Relaxed structures from a DFT study of P on S's site at the intrinsic stacking fault on (111) in ZnS (F-43m)

They can include metastable forms and reference structures, such as a clean host or a free molecule. Learned potentials proposed many of the starting structures, and made any amorphous part.

A guest at one site (PS95Zn96, charge -1), relaxed in r2SCAN:
192
Lattice="11.4345 -6.6017 0 0 13.2034 0 0 0 24.9151" pbc="T T T"
S 5.713 -3.298 2.32
S 9.528 -3.301 2.318
S 0 0 2.316
S 3.813 0.001 2.318
S 7.623 0 2.325
S 1.908 3.301 2.318
S 5.723 3.303 2.32
S 9.53 3.299 2.318
S 0 6.596 2.32
S 3.812 6.601 2.325
S 7.622 6.603 2.318
S 1.906 9.901 2.318
Zn 7.619 -4.399 3.1
Zn 1.907 -1.101 3.102
Zn 5.716 -1.099 3.11
Zn 9.529 -1.103 3.11
Zn 0 2.201 3.102
Zn 3.816 2.203 3.1
Zn 7.625 2.201 3.111
Zn 1.906 5.499 3.11
Zn 5.719 5.502 3.111
Zn 9.529 5.501 3.102
Zn 0 8.797 3.1
Zn 3.81 8.803 3.11
S 7.615 -4.397 5.423
S 1.906 -1.101 5.424
S 5.715 -1.099 5.438
S 9.529 -1.104 5.438
S 0 2.2 5.424
S 3.82 2.205 5.423
S 7.626 2.202 5.438
S 1.906 5.498 5.438
S 5.721 5.503 5.438
S 9.529 5.501 5.424
S 0 8.792 5.423
S 3.809 8.804 5.438
Zn 9.523 -5.498 6.212
Zn 3.805 -2.197 6.229
Zn 7.62 -2.202 6.225
Zn 1.912 1.104 6.212
Zn 5.718 1.103 6.225
Zn 9.532 1.098 6.225
Zn 0 4.393 6.229
Zn 3.815 4.4 6.225
Zn 7.63 4.405 6.229
Zn 1.904 7.699 6.225
Zn 5.717 7.705 6.225
Zn 0 10.995 6.212
S 9.525 -5.499 8.516
S 7.621 -2.202 8.549
S 1.911 1.102 8.517
S 5.719 1.103 8.549
S 9.531 1.098 8.549
S 3.815 4.4 8.549
S 1.904 7.7 8.55
S 5.717 7.704 8.549
S 0.001 10.997 8.517
S 3.805 -2.197 8.553
S 0.001 4.392 8.553
S 7.631 4.405 8.553
Zn 5.71 -3.297 9.339
Zn 9.526 -3.321 9.346
Zn 3.796 0.012 9.346
Zn 7.623 0 9.335
Zn 1.909 3.281 9.346
Zn 5.725 3.305 9.339
Zn 9.548 3.308 9.346
Zn 0 6.593 9.339
Zn 3.812 6.601 9.335
Zn 7.639 6.614 9.346
Zn 1.887 9.909 9.346
Zn 0 0 9.402
S 5.708 -3.296 11.674
S 9.506 -3.289 11.675
P 0.001 0 11.67
S 3.835 0.013 11.675
S 7.624 0 11.669
S 1.93 3.314 11.675
S 5.728 3.306 11.674
S 9.53 3.274 11.675
S 0.001 6.59 11.674
S 3.812 6.601 11.669
S 7.601 6.615 11.675
S 1.906 9.876 11.675
Zn 9.588 -5.536 12.431
Zn 3.79 -2.188 12.435
Zn 7.617 -2.198 12.447
Zn 1.848 1.066 12.43
Zn 5.724 1.104 12.447
Zn 9.53 1.092 12.447
Zn 0.001 4.375 12.435
Zn 3.819 4.404 12.447
Zn 7.646 4.414 12.435
Zn 1.906 7.694 12.447
Zn 5.712 7.705 12.447
Zn 0 11.07 12.43
S 9.514 -5.493 14.809
S 3.808 -2.198 14.789
S 7.619 -2.198 14.794
S 1.922 1.109 14.808
S 5.722 1.102 14.795
S 9.529 1.095 14.794
S 0.001 4.396 14.789
S 3.816 4.404 14.794
S 7.628 4.403 14.789
S 1.907 7.697 14.794
S 5.714 7.704 14.794
S 0 10.985 14.809
Zn 0.001 0 15.529
Zn 5.711 -3.297 15.557
Zn 9.527 -3.306 15.563
Zn 3.809 0.004 15.563
Zn 7.623 0 15.563
Zn 1.909 3.296 15.563
Zn 5.724 3.304 15.557
Zn 9.535 3.301 15.563
Zn 0 6.594 15.557
Zn 3.812 6.602 15.563
Zn 7.627 6.606 15.563
Zn 1.901 9.903 15.563
S 5.718 -3.302 17.903
S 9.53 -3.297 17.909
S 0 0 17.894
S 3.816 -0.003 17.909
S 7.623 0 17.907
S 1.906 3.305 17.909
S 5.717 3.3 17.903
S 9.525 3.298 17.909
S 0 6.602 17.903
S 3.812 6.601 17.907
S 7.62 6.599 17.909
S 1.91 9.9 17.909
Zn 7.625 -4.403 18.672
Zn 1.901 -1.098 18.668
Zn 5.719 -1.103 18.677
Zn 9.53 -1.099 18.677
Zn 0 2.195 18.669
Zn 3.81 2.199 18.672
Zn 7.621 2.2 18.677
Zn 1.905 5.503 18.676
Zn 5.717 5.499 18.677
Zn 9.534 5.504 18.668
Zn 0 8.804 18.672
Zn 3.814 8.802 18.677
S 7.623 -4.401 21.014
S 1.906 -1.1 21.012
S 5.719 -1.101 21.017
S 9.529 -1.099 21.017
S 0 2.2 21.012
S 3.812 2.2 21.014
S 7.622 2.2 21.017
S 1.906 5.502 21.017
S 5.717 5.501 21.017
S 9.53 5.501 21.012
S 0 8.802 21.014
S 3.813 8.801 21.017
Zn 9.53 -5.502 21.787
Zn 3.81 -2.2 21.787
Zn 7.624 -2.201 21.79
Zn 1.906 1.1 21.787
Zn 5.717 1.1 21.79
Zn 9.529 1.101 21.791
Zn 0 4.399 21.787
Zn 3.811 4.4 21.791
Zn 7.625 4.402 21.787
Zn 1.906 7.702 21.79
Zn 5.718 7.701 21.79
Zn 0 11.003 21.787
S 9.529 -5.502 24.123
S 3.811 -2.2 24.123
S 7.622 -2.2 24.126
S 1.906 1.1 24.123
S 5.719 1.101 24.126
S 9.529 1.099 24.126
S 0 4.399 24.123
S 3.813 4.401 24.126
S 7.625 4.402 24.123
S 1.906 7.701 24.126
S 5.717 7.702 24.126
S 0 11.002 24.123
Zn 5.715 -3.3 24.904
Zn 9.529 -3.301 24.904
Zn 0 0 24.902
Zn 3.812 0 24.904
Zn 7.623 0 24.909
Zn 1.907 3.3 24.904
Zn 5.72 3.302 24.905
Zn 9.529 3.3 24.904
Zn 0 6.599 24.905
Zn 3.812 6.601 24.909
Zn 7.623 6.602 24.904
Zn 1.906 9.902 24.904

A guest at one site (PS95Zn96, charge -1), relaxed in r2SCAN:
192
Lattice="11.4345 -6.6017 0 0 13.2034 0 0 0 24.9151" pbc="T T T"
S 5.717 -3.301 2.321
S 9.529 -3.301 2.323
S 0 0 2.322
S 3.812 0 2.322
S 7.623 0.001 2.321
S 1.906 3.301 2.322
S 5.718 3.301 2.323
S 9.53 3.301 2.321
S 0 6.601 2.321
S 3.812 6.601 2.321
S 7.623 6.602 2.321
S 1.906 9.902 2.323
Zn 7.622 -4.401 3.102
Zn 1.906 -1.1 3.101
Zn 5.718 -1.101 3.102
Zn 9.528 -1.1 3.102
Zn 0 2.2 3.101
Zn 3.812 2.2 3.101
Zn 7.624 2.201 3.102
Zn 1.906 5.502 3.102
Zn 5.719 5.502 3.102
Zn 9.529 5.501 3.102
Zn 0 8.801 3.102
Zn 3.812 8.801 3.102
S 7.621 -4.399 5.432
S 1.906 -1.101 5.43
S 5.717 -1.1 5.433
S 9.526 -1.099 5.432
S 0 2.201 5.431
S 3.813 2.201 5.43
S 7.626 2.202 5.432
S 1.906 5.501 5.433
S 5.72 5.503 5.432
S 9.529 5.502 5.433
S 0.001 8.799 5.432
S 3.812 8.799 5.432
Zn 9.527 -5.499 6.215
Zn 7.622 -2.2 6.221
Zn 11.432 -2.2 6.215
Zn 1.906 1.1 6.217
Zn 5.719 1.102 6.215
Zn 9.529 1.1 6.221
Zn 3.814 4.402 6.215
Zn 7.624 4.402 6.221
Zn 1.906 7.701 6.221
Zn 5.718 7.702 6.221
Zn 0.001 11 6.215
Zn 3.811 11 6.215
S 9.524 -5.499 8.539
S 7.624 -2.201 8.548
S 11.43 -2.198 8.539
S 1.906 1.1 8.536
S 5.722 1.103 8.539
S 9.529 1.1 8.548
S 3.816 4.404 8.539
S 7.623 4.401 8.548
S 1.906 7.703 8.548
S 5.718 7.702 8.548
S 0 10.998 8.539
S 3.812 10.998 8.538
Zn 5.717 -3.3 9.342
Zn 9.532 -3.302 9.345
Zn 3.816 -0.002 9.329
Zn 7.622 0 9.342
Zn 1.906 3.306 9.329
Zn 5.715 3.3 9.345
Zn 9.53 3.302 9.341
Zn 0.001 6.6 9.342
Zn 3.811 6.6 9.342
Zn 7.625 6.602 9.342
Zn 11.431 6.599 9.329
Zn 1.906 9.905 9.344
S 3.816 -0.002 11.638
S 1.907 3.306 11.638
S 11.432 6.6 11.637
S 5.719 -3.3 11.669
S 9.536 -3.305 11.673
S 7.624 -0.001 11.67
S 5.711 3.297 11.673
S 9.528 3.302 11.669
S 0.001 6.603 11.67
S 3.811 6.603 11.67
S 7.623 6.601 11.67
S 1.906 9.911 11.672
Zn 3.814 -2.18 12.468
Zn 7.63 -2.204 12.458
Zn 1.907 1.101 12.528
Zn 5.702 1.088 12.468
Zn 9.529 1.101 12.458
Zn 0.019 4.393 12.468
Zn 3.793 4.394 12.468
Zn 7.617 4.398 12.458
Zn 11.432 4.422 12.467
Zn 1.906 7.71 12.458
Zn 5.718 7.703 12.458
Zn 9.546 7.69 12.467
S 3.835 -2.213 14.796
S 7.634 -2.207 14.792
P 1.906 1.1 14.796
S 5.74 1.086 14.796
S 9.529 1.1 14.791
S 0.001 4.427 14.796
S 3.81 4.428 14.796
S 7.612 4.395 14.792
S 11.411 4.39 14.796
S 1.906 7.714 14.792
S 5.718 7.702 14.791
S 9.507 7.687 14.796
Zn 9.552 -3.314 15.549
Zn 0.058 0.033 15.55
Zn 3.754 0.033 15.55
Zn 1.906 3.234 15.55
Zn 5.695 3.288 15.549
Zn 1.906 9.929 15.549
Zn 5.725 -3.303 15.563
Zn 7.629 -0.005 15.563
Zn 9.522 3.299 15.563
Zn 0.002 6.609 15.563
Zn 3.81 6.609 15.563
Zn 7.617 6.596 15.563
S 5.727 -3.303 17.906
S 9.536 -3.306 17.898
S 3.832 -0.012 17.923
S 7.63 -0.007 17.906
S 1.906 3.324 17.923
S 5.71 3.296 17.898
S 9.52 3.298 17.906
S 0.003 6.611 17.906
S 3.809 6.611 17.906
S 7.616 6.595 17.906
S 11.414 6.59 17.924
S 1.906 9.911 17.898
Zn 7.633 -4.406 18.667
Zn 1.906 -1.082 18.663
Zn 5.722 -1.103 18.683
Zn 9.537 -1.107 18.667
Zn 0.015 2.191 18.663
Zn 3.796 2.191 18.663
Zn 7.614 2.196 18.667
Zn 1.906 5.506 18.683
Zn 5.709 5.495 18.667
Zn 9.525 5.499 18.683
Zn 0.001 8.812 18.667
Zn 3.81 8.813 18.667
S 7.626 -4.404 21.013
S 1.906 -1.101 21.017
S 5.726 -1.105 21.028
S 9.533 -1.102 21.013
S 0 2.2 21.017
S 3.812 2.201 21.017
S 7.62 2.198 21.013
S 1.906 5.511 21.027
S 5.714 5.5 21.013
S 9.521 5.497 21.028
S 0 8.806 21.013
S 3.812 8.806 21.013
Zn 9.532 -5.503 21.786
Zn 3.811 -2.197 21.786
Zn 7.63 -2.205 21.789
Zn 1.906 1.1 21.784
Zn 5.714 1.099 21.786
Zn 9.529 1.1 21.78
Zn 0.003 4.399 21.786
Zn 3.809 4.399 21.786
Zn 7.616 4.397 21.789
Zn 1.906 7.71 21.789
Zn 5.717 7.702 21.78
Zn 0.001 11.006 21.786
S 9.529 -5.502 24.128
S 3.812 -2.201 24.128
S 7.626 -2.202 24.129
S 1.906 1.1 24.127
S 5.718 1.1 24.128
S 9.529 1.1 24.122
S 0 4.401 24.128
S 3.812 4.401 24.128
S 7.62 4.399 24.129
S 1.906 7.705 24.129
S 5.717 7.702 24.123
S 0 11.003 24.128
Zn 5.718 -3.301 24.9
Zn 9.531 -3.302 24.903
Zn 0.001 0 24.901
Zn 3.812 0 24.901
Zn 7.624 0 24.9
Zn 1.906 3.3 24.901
Zn 5.715 3.3 24.903
Zn 9.529 3.3 24.9
Zn 0 6.602 24.9
Zn 3.812 6.602 24.9
Zn 7.623 6.601 24.9
Zn 1.906 9.905 24.903

A guest at one site (PS95Zn96, charge -1), relaxed in r2SCAN:
192
Lattice="11.4345 -6.6017 0 0 13.2034 0 0 0 24.9151" pbc="T T T"
Zn 5.715 -3.3 -0.002
Zn 7.621 0.002 -0.002
Zn 9.531 3.302 -0.002
Zn 0 6.6 -0.002
Zn 3.812 6.6 -0.002
Zn 7.625 6.603 -0.002
S 5.715 -3.299 2.325
S 9.521 -3.296 2.312
S 0 0 2.315
S 3.812 0 2.315
S 7.621 0.002 2.325
S 1.906 3.301 2.315
S 5.725 3.306 2.312
S 9.532 3.303 2.325
S 0 6.599 2.325
S 3.812 6.599 2.325
S 7.626 6.604 2.325
S 1.906 9.894 2.312
Zn 7.623 -4.398 3.113
Zn 11.428 -4.397 3.103
Zn 5.712 -1.097 3.117
Zn 9.526 -1.101 3.113
Zn 3.818 2.205 3.102
Zn 7.624 2.204 3.113
Zn 1.906 5.495 3.117
Zn 5.72 5.501 3.113
Zn 9.534 5.505 3.117
Zn 0.002 8.801 3.113
Zn 3.809 8.8 3.113
Zn 1.906 12.095 3.103
S 7.623 -4.399 5.437
S 11.429 -4.398 5.409
S 5.713 -1.097 5.441
S 9.528 -1.101 5.437
S 3.817 2.204 5.409
S 7.624 2.202 5.437
S 1.906 5.496 5.441
S 5.719 5.501 5.437
S 9.534 5.504 5.441
S 0.001 8.801 5.437
S 3.811 8.801 5.437
S 1.906 12.097 5.409
Zn 9.544 -5.491 6.23
Zn 3.796 -2.193 6.23
Zn 7.618 -2.198 6.222
Zn 5.703 1.11 6.23
Zn 9.529 1.1 6.218
Zn -0.001 4.384 6.23
Zn 3.813 4.383 6.23
Zn 7.628 4.404 6.222
Zn 1.906 7.696 6.222
Zn 5.718 7.702 6.218
Zn 0.016 11.011 6.23
Zn 1.906 1.1 6.284
P 1.906 1.1 8.547
S 9.529 1.1 8.548
S 5.717 7.702 8.548
S 7.631 -2.205 8.553
S 11.431 -2.176 8.555
S 5.741 1.091 8.555
S 3.815 4.426 8.555
S 7.616 4.397 8.553
S 11.415 4.386 8.555
S 1.906 7.711 8.553
S 9.506 7.693 8.555
S 3.831 10.988 8.555
Zn 5.722 -3.304 9.325
Zn 9.547 -3.311 9.317
Zn 0.057 0.033 9.301
Zn 3.755 0.033 9.301
Zn 7.629 -0.002 9.325
Zn 1.906 3.235 9.301
Zn 5.699 3.29 9.317
Zn 9.524 3.297 9.325
Zn 0 6.608 9.325
Zn 3.812 6.608 9.325
Zn 7.618 6.599 9.325
Zn 1.906 9.924 9.317
S 5.721 -3.303 11.673
S 9.533 -3.303 11.67
S 3.827 -0.009 11.683
S 7.627 -0.002 11.673
S 1.906 3.319 11.683
S 5.714 3.299 11.67
S 9.526 3.298 11.673
S 0 6.606 11.673
S 3.812 6.606 11.673
S 7.619 6.6 11.673
S 11.419 6.593 11.683
S 1.906 9.907 11.67
Zn 3.814 -2.195 12.446
Zn 7.629 -2.204 12.442
Zn 1.906 1.1 12.409
Zn 5.714 1.096 12.447
Zn 9.529 1.1 12.446
Zn 0.007 4.4 12.446
Zn 3.806 4.4 12.447
Zn 7.618 4.398 12.442
Zn 11.433 4.407 12.446
Zn 1.906 7.708 12.442
Zn 5.718 7.702 12.446
Zn 9.533 7.697 12.446
S 9.526 -5.499 14.797
S 7.623 -2.2 14.791
S 11.431 -2.199 14.797
S 1.906 1.1 14.779
S 5.721 1.103 14.797
S 9.529 1.1 14.794
S 3.815 4.403 14.797
S 7.624 4.402 14.791
S 1.906 7.701 14.791
S 5.717 7.702 14.794
S 0.001 10.999 14.797
S 3.811 10.999 14.797
Zn 5.717 -3.3 15.564
Zn 9.527 -3.3 15.565
Zn 0.005 0.003 15.554
Zn 3.807 0.003 15.554
Zn 7.623 0 15.564
Zn 1.906 3.296 15.554
Zn 5.719 3.302 15.565
Zn 9.529 3.301 15.564
Zn 0 6.602 15.564
Zn 3.812 6.602 15.564
Zn 7.623 6.602 15.564
Zn 1.906 9.901 15.565
S 5.718 -3.301 17.904
S 9.528 -3.3 17.906
S 0.001 0 17.898
S 3.811 0.001 17.898
S 7.624 0 17.904
S 1.906 3.3 17.898
S 5.718 3.302 17.906
S 9.528 3.301 17.904
S 0 6.603 17.904
S 3.812 6.603 17.904
S 7.623 6.602 17.904
S 1.906 9.902 17.906
Zn 7.623 -4.401 18.679
Zn 1.906 -1.098 18.674
Zn 5.716 -1.099 18.675
Zn 9.529 -1.1 18.679
Zn 0.002 2.2 18.674
Zn 3.81 2.2 18.674
Zn 7.623 2.2 18.679
Zn 1.906 5.499 18.675
Zn 5.717 5.502 18.679
Zn 9.531 5.503 18.675
Zn 0 8.803 18.679
Zn 3.812 8.803 18.679
S 7.622 -4.401 21.015
S 1.906 -1.1 21.011
S 5.716 -1.099 21.011
S 9.528 -1.099 21.015
S 0 2.201 21.011
S 3.812 2.201 21.011
S 7.624 2.201 21.015
S 1.906 5.5 21.011
S 5.718 5.502 21.015
S 9.53 5.503 21.011
S 0 8.801 21.015
S 3.812 8.801 21.015
Zn 9.529 -5.501 21.792
Zn 3.811 -2.2 21.792
Zn 7.621 -2.199 21.792
Zn 1.906 1.101 21.791
Zn 5.717 1.101 21.792
Zn 9.529 1.101 21.797
Zn 0 4.401 21.792
Zn 3.812 4.401 21.792
Zn 7.626 4.403 21.792
Zn 1.906 7.699 21.792
Zn 5.717 7.702 21.797
Zn 0.001 11.003 21.792
S 9.528 -5.5 24.122
S 3.811 -2.201 24.122
S 7.619 -2.198 24.123
S 1.906 1.101 24.121
S 5.718 1.102 24.122
S 9.529 1.101 24.129
S -0.001 4.401 24.122
S 3.813 4.401 24.122
S 7.628 4.404 24.123
S 1.906 7.697 24.123
S 5.717 7.702 24.129
S 0.001 11.002 24.122
Zn 9.525 -3.298 24.904
Zn 0 0 24.907
Zn 3.812 0 24.907
Zn 1.906 3.302 24.907
Zn 5.722 3.303 24.904
Zn 1.906 9.898 24.904

A guest at one site (PS95Zn96, charge -1), relaxed in r2SCAN:
192
Lattice="11.4345 -6.6017 0 0 13.2034 0 0 0 24.9151" pbc="T T T"
S 5.721 -3.303 2.326
S 9.53 -3.301 2.325
S 0.001 0 2.324
S 3.812 0 2.325
S 7.624 0 2.32
S 1.906 3.301 2.325
S 5.715 3.299 2.326
S 9.529 3.301 2.325
S 0.001 6.605 2.326
S 3.812 6.601 2.32
S 7.624 6.601 2.325
S 1.907 9.902 2.325
Zn 7.626 -4.403 3.101
Zn 1.906 -1.1 3.098
Zn 5.718 -1.1 3.097
Zn 9.529 -1.1 3.097
Zn 0.001 2.2 3.098
Zn 3.81 2.199 3.101
Zn 7.623 2.2 3.097
Zn 1.907 5.502 3.097
Zn 5.717 5.501 3.097
Zn 9.53 5.501 3.098
Zn 0.001 8.804 3.101
Zn 3.812 8.802 3.097
S 7.624 -4.401 5.436
S 1.906 -1.101 5.434
S 5.718 -1.1 5.433
S 9.529 -1.101 5.433
S 0.001 2.2 5.434
S 3.812 2.2 5.436
S 7.624 2.2 5.433
S 1.907 5.501 5.433
S 5.717 5.502 5.433
S 9.529 5.501 5.434
S 0.001 8.802 5.436
S 3.812 8.801 5.433
Zn 9.53 -5.502 6.215
Zn 3.813 -2.201 6.212
Zn 7.623 -2.2 6.214
Zn 1.906 1.1 6.215
Zn 5.719 1.1 6.214
Zn 9.529 1.099 6.214
Zn 0.001 4.402 6.212
Zn 3.813 4.401 6.214
Zn 7.623 4.401 6.212
Zn 1.907 7.701 6.214
Zn 5.717 7.702 6.214
Zn 0.001 11.003 6.215
S 9.529 -5.501 8.544
S 3.813 -2.202 8.542
S 7.622 -2.2 8.545
S 1.907 1.1 8.544
S 5.719 1.101 8.545
S 9.529 1.098 8.545
S 0.001 4.402 8.542
S 3.814 4.402 8.545
S 7.622 4.4 8.542
S 1.907 7.7 8.545
S 5.717 7.703 8.545
S 0.001 11.002 8.545
Zn 5.718 -3.301 9.338
Zn 9.53 -3.299 9.332
Zn 0.001 0 9.337
Zn 3.814 -0.001 9.332
Zn 7.624 0 9.338
Zn 1.906 3.302 9.332
Zn 5.718 3.301 9.338
Zn 9.528 3.3 9.332
Zn 0.001 6.601 9.338
Zn 3.812 6.601 9.338
Zn 7.622 6.6 9.332
Zn 1.908 9.902 9.332
S 5.718 -3.301 11.668
S 9.53 -3.296 11.66
S 0.001 0 11.66
S 3.816 -0.003 11.66
S 7.624 0 11.668
S 1.906 3.306 11.66
S 5.718 3.301 11.668
S 9.525 3.298 11.66
S 0.001 6.602 11.668
S 3.812 6.602 11.668
S 7.62 6.599 11.66
S 1.911 9.9 11.66
Zn 9.525 -5.499 12.455
Zn 3.811 -2.2 12.466
Zn 7.625 -2.202 12.464
Zn 1.911 1.103 12.454
Zn 5.716 1.099 12.464
Zn 9.53 1.102 12.464
Zn 0.001 4.399 12.466
Zn 3.811 4.4 12.464
Zn 7.625 4.402 12.466
Zn 1.906 7.703 12.464
Zn 5.72 7.701 12.464
Zn 0.001 10.997 12.455
S 9.524 -5.498 14.764
S 3.808 -2.199 14.793
S 7.624 -2.201 14.791
S 1.912 1.103 14.764
S 5.718 1.1 14.791
S 9.529 1.1 14.791
S 0.001 4.397 14.793
S 3.812 4.401 14.791
S 7.627 4.403 14.793
S 1.906 7.702 14.791
S 5.718 7.702 14.791
S 0.001 10.996 14.764
Zn 5.714 -3.299 15.575
Zn 9.53 -3.318 15.586
Zn 0.001 0 15.644
Zn 3.797 0.009 15.585
Zn 7.624 0 15.574
Zn 1.906 3.283 15.585
Zn 5.722 3.303 15.575
Zn 9.545 3.31 15.586
Zn 0.001 6.597 15.575
Zn 3.812 6.601 15.574
Zn 7.639 6.61 15.586
Zn 1.891 9.911 15.586
S 5.726 -3.306 17.906
S 9.527 -3.276 17.91
P 0 0 17.907
S 3.835 -0.011 17.91
S 7.624 0 17.904
S 1.908 3.325 17.91
S 5.709 3.296 17.906
S 9.509 3.287 17.91
S 0.001 6.611 17.906
S 3.812 6.602 17.904
S 7.601 6.591 17.91
S 1.927 9.888 17.91
Zn 7.642 -4.412 18.665
Zn 1.849 -1.067 18.655
Zn 5.723 -1.104 18.675
Zn 9.53 -1.094 18.675
Zn 0 2.135 18.655
Zn 3.793 2.189 18.665
Zn 7.618 2.198 18.675
Zn 1.906 5.508 18.675
Zn 5.712 5.498 18.675
Zn 9.586 5.534 18.656
Zn 0.001 8.824 18.665
Zn 3.818 8.8 18.674
S 7.63 -4.405 21.013
S 1.926 -1.112 21.032
S 5.724 -1.107 21.019
S 9.531 -1.092 21.019
S 0 2.224 21.032
S 3.805 2.196 21.013
S 7.615 2.198 21.019
S 1.904 5.51 21.019
S 5.711 5.495 21.019
S 9.509 5.49 21.032
S 0.001 8.81 21.013
S 3.821 8.8 21.019
Zn 9.546 -5.511 21.774
Zn 3.815 -2.202 21.795
Zn 7.631 -2.206 21.78
Zn 1.89 1.091 21.773
Zn 5.709 1.096 21.78
Zn 9.53 1.11 21.781
Zn 0 4.404 21.795
Zn 3.804 4.395 21.78
Zn 7.62 4.399 21.795
Zn 1.906 7.711 21.78
Zn 5.726 7.698 21.781
Zn 0 11.022 21.774
S 9.529 -5.502 24.128
S 3.82 -2.205 24.139
S 7.627 -2.202 24.127
S 1.906 1.1 24.128
S 5.715 1.098 24.127
S 9.529 1.104 24.127
S 0.001 4.41 24.139
S 3.808 4.399 24.127
S 7.616 4.396 24.14
S 1.907 7.706 24.126
S 5.721 7.699 24.127
S 0.001 11.003 24.128
Zn 5.724 -3.305 24.901
Zn 9.532 -3.304 24.898
Zn 0.001 0 24.896
Zn 3.808 -0.001 24.898
Zn 7.624 0 24.893
Zn 1.903 3.298 24.898
Zn 5.711 3.297 24.901
Zn 9.53 3.305 24.898
Zn 0.001 6.609 24.901
Zn 3.812 6.601 24.893
Zn 7.627 6.6 24.898
Zn 1.905 9.906 24.898

A guest at one site (PS95Zn96, charge -1), relaxed in r2SCAN:
192
Lattice="11.4345 -6.6017 0 0 13.2034 0 0 0 24.9151" pbc="T T T"
Zn 9.528 -3.317 0.006
Zn 3.797 0.01 0.006
Zn 1.906 3.284 0.006
Zn 9.544 3.31 0.006
Zn 7.638 6.612 0.006
Zn 1.89 9.912 0.006
Zn 0 0.001 0.063
S 5.725 -3.304 2.327
S 9.526 -3.275 2.331
P 0 0.001 2.326
S 3.834 -0.009 2.331
S 7.623 0.001 2.324
S 1.908 3.326 2.331
S 5.709 3.297 2.327
S 9.509 3.287 2.331
S 0 6.612 2.327
S 3.811 6.603 2.324
S 7.6 6.593 2.331
S 1.926 9.889 2.331
Zn 7.642 -4.411 3.086
Zn 1.849 -1.066 3.076
Zn 5.723 -1.103 3.096
Zn 9.529 -1.093 3.096
Zn 0 2.136 3.076
Zn 3.792 2.191 3.086
Zn 7.617 2.199 3.096
Zn 1.905 5.509 3.096
Zn 5.712 5.499 3.096
Zn 9.585 5.535 3.076
Zn 0 8.825 3.086
Zn 3.817 8.801 3.096
S 7.63 -4.404 5.434
S 5.724 -1.106 5.44
S 9.531 -1.091 5.44
S 3.805 2.197 5.435
S 7.614 2.199 5.44
S 1.904 5.511 5.44
S 5.711 5.496 5.44
S 0 8.811 5.435
S 3.82 8.801 5.44
S 1.926 -1.111 5.453
S 0 2.225 5.453
S 9.509 5.491 5.453
Zn 9.545 -5.51 6.194
Zn 3.815 -2.201 6.215
Zn 7.631 -2.205 6.202
Zn 1.889 1.092 6.194
Zn 5.709 1.097 6.202
Zn 9.529 1.111 6.202
Zn 0 4.405 6.215
Zn 3.804 4.397 6.202
Zn 7.62 4.4 6.215
Zn 1.905 7.712 6.202
Zn 5.726 7.699 6.202
Zn 0 11.023 6.194
S 9.529 -5.5 8.549
S 7.626 -2.201 8.548
S 1.906 1.101 8.549
S 5.715 1.099 8.548
S 9.528 1.105 8.548
S 3.808 4.401 8.548
S 1.907 7.707 8.548
S 5.72 7.701 8.548
S 0 11.004 8.549
S 3.819 -2.204 8.56
S 0 4.411 8.56
S 7.615 4.398 8.56
Zn 5.724 -3.303 9.327
Zn 9.532 -3.302 9.323
Zn 0 0.001 9.321
Zn 3.808 0 9.323
Zn 7.623 0.001 9.32
Zn 1.903 3.299 9.323
Zn 5.711 3.298 9.327
Zn 9.53 3.306 9.323
Zn 0 6.61 9.327
Zn 3.812 6.603 9.32
Zn 7.627 6.602 9.323
Zn 1.905 9.907 9.323
S 5.72 -3.301 11.671
S 9.529 -3.3 11.669
S 0 0.001 11.668
S 3.812 0.001 11.669
S 7.623 0.001 11.666
S 1.906 3.302 11.669
S 5.715 3.301 11.671
S 9.529 3.302 11.669
S 0 6.605 11.671
S 3.812 6.603 11.666
S 7.623 6.603 11.669
S 1.906 9.903 11.669
Zn 9.529 -5.501 12.448
Zn 3.812 -2.2 12.447
Zn 7.624 -2.199 12.45
Zn 1.905 1.101 12.448
Zn 5.717 1.1 12.45
Zn 9.527 1.102 12.45
Zn 0 4.403 12.447
Zn 3.81 4.403 12.45
Zn 7.622 4.402 12.447
Zn 1.907 7.704 12.45
Zn 5.717 7.702 12.45
Zn 0 11.004 12.448
S 9.528 -5.5 14.787
S 3.811 -2.199 14.786
S 7.622 -2.199 14.789
S 1.906 1.102 14.788
S 5.718 1.101 14.789
S 9.528 1.1 14.789
S 0 4.401 14.786
S 3.812 4.403 14.789
S 7.624 4.403 14.786
S 1.906 7.702 14.789
S 5.716 7.703 14.789
S 0 11.004 14.788
Zn 5.716 -3.299 15.568
Zn 9.529 -3.299 15.568
Zn 0 0.001 15.568
Zn 3.812 0.001 15.568
Zn 7.623 0.001 15.573
Zn 1.906 3.302 15.568
Zn 5.719 3.303 15.568
Zn 9.529 3.302 15.568
Zn 0 6.601 15.568
Zn 3.811 6.603 15.573
Zn 7.623 6.603 15.568
Zn 1.906 9.903 15.568
S 5.713 -3.297 17.898
S 9.528 -3.3 17.898
S 0 0.001 17.897
S 3.812 0.002 17.898
S 7.623 0.001 17.904
S 1.907 3.302 17.898
S 5.721 3.304 17.898
S 9.529 3.301 17.898
S 0 6.598 17.898
S 3.811 6.603 17.904
S 7.622 6.604 17.898
S 1.905 9.903 17.898
Zn 7.619 -4.398 18.679
Zn 1.906 -1.099 18.683
Zn 5.716 -1.098 18.688
Zn 9.529 -1.101 18.688
Zn 0 2.202 18.683
Zn 3.815 2.204 18.679
Zn 7.625 2.203 18.688
Zn 1.906 5.501 18.688
Zn 5.719 5.504 18.688
Zn 9.528 5.502 18.683
Zn 0 8.799 18.679
Zn 3.81 8.804 18.688
S 7.615 -4.396 21.003
S 1.906 -1.099 21.005
S 5.715 -1.098 21.015
S 9.529 -1.102 21.015
S 0 2.201 21.006
S 3.819 2.206 21.003
S 7.625 2.203 21.015
S 1.906 5.5 21.015
S 5.72 5.504 21.015
S 9.529 5.503 21.006
S 0 8.795 21.002
S 3.809 8.805 21.015
Zn 9.522 -5.496 21.794
Zn 3.806 -2.196 21.807
Zn 7.62 -2.2 21.803
Zn 1.912 1.105 21.794
Zn 5.718 1.104 21.803
Zn 9.531 1.1 21.803
Zn 0 4.396 21.807
Zn 3.814 4.401 21.803
Zn 7.628 4.405 21.807
Zn 1.904 7.701 21.803
Zn 5.717 7.706 21.803
Zn 0 10.996 21.794
S 9.523 -5.497 24.101
S 3.807 -2.197 24.131
S 7.622 -2.2 24.128
S 1.911 1.104 24.101
S 5.717 1.102 24.127
S 9.53 1.101 24.127
S 0 4.397 24.131
S 3.812 4.402 24.128
S 7.627 4.405 24.131
S 1.905 7.702 24.127
S 5.717 7.704 24.127
S 0 10.998 24.1
Zn 5.713 -3.297 24.911
Zn 7.623 0.001 24.909
Zn 5.722 3.305 24.912
Zn 0 6.597 24.911
Zn 3.811 6.603 24.909
